Fr₂HfF₆ (P-3m1, trigonal) | r2SCAN+D3(BJ)-ATM | conduction-band effective mass: 0.44 m0
AgZn₂AlSO₃ (Cm, monoclinic) | PBEsol | conduction-band effective mass: 0.19 m0
LiTlO2 (P3m1) | WC | conduction-band effective mass: 0.29 m0
Zr4Rh4Bi3Sb (P-43m) | r2SCAN | conduction-band effective mass: 1.53 m0